Computed values

We ran hybrid DFT (HSE06) on an O vacancy near the interface of SiO2 on Si3N4 (0.2 Å into the amorphous SiO2 from interface 2, at a site bonded to 2 Si, Fermi level at the VBM of amorphous Si3N4, against O2 molecules) (remark: one site in one model; the defect moves or rebonds away from this site; not checked against measurements) and found that its E_f (q = +2) is 3.95 eV and its E_f (q = +1) is 4.52 eV.
When Al(N(CH3)2)3I* → Al(N(CH3)2)3* + I* on the Al-terminated Al3Ti(110) surface is calculated with rev-vdW-DF2 (remark: this method puts whole depositions too far uphill), the reaction energy with each species adsorbed separately is -0.46 eV.
When the splitting of the silicon–nitrogen bond of Si(OH)2-NH in the Si(OH)2NH(SiH2NH) ring, a molecular model of silicon nitride, through H3O⁺-mediated acid hydrolysis in water (3 additional explicit H₂O, etchant at 1 mol L⁻¹, alternative pathway (associative) rather than the lowest found) is calculated with ωB97M-V/C-PCM//B3LYP-D4 (remark: this method missed its lab check; the vibrations don't confirm a saddle; ωB97M-V's Si-N barriers are far below those from measured etch rates), the Gibbs free energy of activation ΔG‡ at 25 °C for the greatest climb from the reactants or any previously reached minimum is 13.6 kJ/mol.
We ran RPBE on W at the Ir(111)/α-quartz SiO2(0001) coincidence interface with O-terminated SiO2 (solute coverage 1 atom per 0.83 nm², 13:4 coincidence cell, 13.9° rotation, SiO2 strained -0.4% and -0.4%) (remark: not checked against measurements; an idealized interface, with no sites tried inside the SiO2; the partner has distorted) and found that its E_seg at the most favorable segregation site, relative to a substitutional site in bulk Ir (negative if bound) is -1.31 eV.
When the aqueous conversion of [Hf(NH2O)(OH)(H2O)5]²⁺ (distorted dodecahedral, singlet, ligand bound by 1 O on N and 1 amine N) to [Hf(NH2OH)(OH)2(H2O)3]²⁺ (octahedral, singlet, ligand bound by 1 O on N, protonated at amine N) (balanced by liquid water; ligand, in any protonation state: hydroxylamine) is calculated with ωB97M-V/SMD//B3LYP-D4 with no outer waters (remark: not checked against measurements), the standard Gibbs energy change (ΔG°, 25 °C) is -1.5 kJ/mol.
We ran RPBE on CaCu5-type YCu5 [P6/mmm, No. 191] (remark: not checked against measurements) and found that its ballistic conductance per unit area across the (0001) plane is 0.939 ×10¹⁵ S/m², its ballistic conductance per unit area across the (10-10) plane is 0.573 ×10¹⁵ S/m², its ballistic conductance per unit area across the (11-20) plane is 0.604 ×10¹⁵ S/m², its ballistic conductance per unit area across the (10-11) plane is 0.849 ×10¹⁵ S/m² and its orientation-averaged ballistic conductance per unit area is 0.748 ×10¹⁵ S/m².
We ran rev-vdW-DF2 on CH3I on Mo(111) and found that its ΔZPE of adsorption is -0.01 eV, its total net Bader charge summed over the adsorbate atoms is -0.14 e, its work-function difference between the surface with and without the adsorbate, one adsorbate per 1.2 nm² is -0.51 eV and its largest harmonic frequency of the adsorbed species is 3101 1/cm.
We ran r2SCAN+rVV10 on isopropoxodimethylaluminium adsorbed on a full inhibitor layer of bis(dimethylamino)dimethylsilane (bound by SiMe2(NMe2)2 + H* → SiC4H12N* + C2H7N; 2.1 per nm²) on amorphous SiO2 surface with an OH density of 4.1 nm⁻² (1.45 nm² supercell) (remark: not checked against measurements; one patch of a glass that a learned potential made; the slab has a lower form) and found that its adsorption energy for molecular (undissociated) adsorption, negative if favorable is -1.44 eV.
We ran PBEsol on r2SCAN+rVV10 geometries on t-PbTiO3(001) (space group P4mm) between Ir-terminated IrAl(001) electrodes in short circuit (16 cation planes thick, ending in TiO2 below and PbO above, CsCl-type IrAl strained to fit the film, abrupt single-domain model, polarized away from the top interface) (remark: not checked against measurements; the electrode is strained by up to 8.3%; carriers spilled into the film in r2SCAN+rVV10, so barriers and fields reflect a pinned band edge, not the interface) and found that its out-of-plane internal field E_int in the film (positive if parallel to the polarization) is -2.6 MV/cm.
When the gas-phase reaction MoCl2(OiPr)3 → MoCl2(OiPr)2 + OiPr is calculated with a collision-limit estimate on ωB97M-V//PBE0-D3(BJ) (remark: not checked against measurements), the common logarithm of an upper bound on the high-pressure-limit rate constant in s⁻¹ at 200 °C is -8.6, the common logarithm of an upper bound on the high-pressure-limit rate constant in s⁻¹ at 300 °C is -3.5 and the common logarithm of an upper bound on the high-pressure-limit rate constant in s⁻¹ at 400 °C is 0.0.
When magnesium-doped ZnO, hexagonal BN-like polymorph with planarity enforced, 50% cation-site doping (εxx = εyy = -1% referred to the wurtzite phase's (0001) plane, one SQS realization, Zn24Mg24O48) is calculated with DFT (PBEsol) (remark: not checked against measurements), the total energy difference with respect to the wurtzite-phase film is 228.5 meV per formula unit.
We ran r2SCAN+rVV10 on the reaction Si-OH + H2O → Si-OH + H2O of one molecule with one Si-OH bond in amorphous SiO2 with one OH group to six Si (modelled as Si36O75H6) (at one 1.62 Å bond picked for a low transition state, with the attacked Si bonded to 4 O, and the leaving O to 1 H and 1 Si at an angle of 114° to the bond, with the molecule beside it, before it reacts) (remark: the glass is a bond-switching model) and found that its separation between the Si under attack and the departing O is 1.63 angstrom, its Si···O separation of the attacked centre and the guest molecule's O is 3.67 angstrom, its distance between the O of the molecule and the transferred H is 0.97 angstrom and its distance between the leaving O and the transferred H is 3.31 angstrom.
We ran r2SCAN with HSE06 band edges on the Ni_{i} defect in o-HfO2 [Pca2_1, No. 29] (remark: a lower state may be missing; a further charge may be stable) and found that its lowest stable charge state q is -2 e.
We ran r2SCAN-D4//ωB97X-D3(BJ) on the gas-phase ion-pair formation e⁻ + Si(iBu)Cl2 → SiCl2⁻ + iBu⁺ (rearranged) + e⁻ (remark: not checked against measurements) and found that its thermodynamic energy threshold E_thr at 0 K is 7.15 eV.
We ran DFT (r2SCAN) on a Ga atom (with a share of the trapped electrons; neighbours O at 1.85, 1.98, 2.02 and 2.20 Å; nearest metal In at 2.74 Å; 1.72 Å from the defect) at an O vacancy (charge 0; the missing O was bonded to 1 In, 2 Ga and 1 Zn; nearest metals In at 1.2 Å, Ga at 1.7 Å, Ga at 2.3 Å, Zn at 2.6 Å and In at 3.6 Å) in a-InGaZnO4 (cooling rate 270 K/ps) (remark: a learned potential made the glass) and found that its number of s electrons gained within the atom's sphere on introducing the defect is 0.08.
When adsorbed O3 on clean NiAl(110) (coverage 1.08 per nm², reacted: split into 3 × O (on Al and Ni), 2 O-O bonds opened) is calculated with rev-vdW-DF2 (remark: the same calculation in r2SCAN+rVV10 missed its lab check; other products may be lower), the adsorption energy of the reacted state relative to the gas-phase molecule (negative if exothermic) is -11.26 eV.
We ran r2SCAN ΔSCF on an O atom (bonded to 3 Hf at 2.08 to 2.12 Å; 3.1 Å from the defect's centre; 4.3 Å into the monoclinic HfO2(010) from the electrode's outer plane) at N on O's site (4.3 Å into the monoclinic HfO2(010) from the electrode's outer plane) in a stack of TiN(001)/HfO2(010)/TiN(001) heterostructure with HfO2 in the monoclinic phase (remark: atoms' shifts narrowly missed their lab check; one small model of the interface; the stack has a lower, rebuilt form; includes a wider rearrangement of the stack) and found that its defect-induced shift in the O 1s binding energy of the same atom is 0.62 eV.
We ran hybrid DFT (HSE06) on an O vacancy (charge +1; the missing O was bonded to 2 In, 1 Ga and 1 Zn; nearest metals In at 1.9 Å, Zn at 2.2 Å, Ga at 2.3 Å, In at 2.8 Å and Zn at 3.7 Å) in amorphous In-Ga-Zn oxide (In:Ga:Zn = 2:1:3) (remark: not checked against measurements; a learned potential made the glass) and found that its ΔE vs. the mean of the q+1 and q−1 charge states (state q never stable if ΔE > 0) is 1.02 eV.
When a shorted capacitor of wurtzite Al0.67Sc0.33N (0001) between NbO2-ended SrNbO3(001) electrodes (8 cation planes thick, ordered alloy with zigzag chains of the rarer cation, cubic perovskite SrNbO3 strained to fit the film, abrupt single-domain model, polarity named as it started, at the interface that the polarization points toward) is calculated with r2SCAN+rVV10 (remark: not checked against measurements; the film didn't stay uniform, so its phase and any polarization are only the starting ones), the film–electrode spacing, measured from the outermost cations to the first electrode plane is 2.06 angstrom, the electrode rumpling (first atomic layer) is 0.30 angstrom, the area-normalized Bader charge of the adjacent half-electrode is -3.21 e/nm², the average Bader charge of the film's outermost N atoms is -2.22 e and the largest outward offset of the film's N from its terminal cation layer is -0.15 angstrom.
We ran RPBE on near-interfacial V_O in an amorphous ZrO2/Al2O3 bilayer, both layers amorphous (0.1 Å into the amorphous Al2O3 from interface 1, total charge 0, reaction: the O vacancy + H2 → 2 H on its cations) (remark: one path at one site in one model; the start was held apart, and is no minimum; the H2 is bound to the site; a doubtful saddle; no saddle lies above both ends; not checked against measurements) and found that its ETS − EIS is 0.00 eV.
We ran PBEsol ΔSCF on r2SCAN+rVV10 geometries on a C atom (bonded to 3 H and N; one of 4 alike) of intact adsorbed SiMe2(NMe2)2 on pristine rhodium (111) substrate (adsorption density 1.01 nm⁻²) (remark: not checked against measurements) and found that its C 1s core-level shift relative to C bonded to 3 H and N in gas-phase SiMe2(NMe2)2 after adding the work function of the adsorbate-free surface is -0.15 eV.
We ran ωB97X-D3(BJ) on the gas-phase reaction Si(CH3)3(OCH3) + SiH3OH → Si(CH3)3(OSiH3) + CH3OH (second reactant: a molecular model of a lone silanol, in its smallest model; surface modeled: silica) and found that its entropy of reaction at 298 K and 1 bar is 5.0 J/(mol K) and its change in zero-point energy on reaction is 1.8 kJ/mol.
When the gas-phase dissociative electron attachment e⁻ + SnF(OH) → SnF + OH⁻ is calculated with r2SCAN-D4//ωB97X-D3(BJ) (remark: not checked against measurements), the thermodynamic energy threshold E_thr at 0 K is 2.46 eV.
We ran DFT (r2SCAN) on Si at the Σ5 (310)[001] symmetric tilt grain boundary in fcc Al (one solute atom per 1.01 nm²) (remark: not checked against measurements) and found that its surface binding energy of the solute relative to a substitutional site in bulk Al, negative for binding, for the site inherited from the cleaved boundary is -0.54 eV.